Task: estimate the PBEsol ΔSCF on r2SCAN+rVV10 geometries result for a surface Hf atom (bonded to 4 O and 2 F, and to F of the adsorbate; 1.5 Å below the adsorbate-free surface's top heavy atom) beside reacted NF3 (split into NO (with O from the slab, with no bond to the surface) and 3 × F (on Hf)) on fluorinated monoclinic HfO2(001), with 7.6 bridging F per nm² (coverage 0.95 per nm²) (remark: its lab check passed, but had no case like this; one of several forms of this termination; the surface is metastable, as it has a lower form; other products may be lower; less sure for a transition metal in a compound).
Answer: Hf 4f7/2 core-level shift with respect to the substrate line 0.95 eV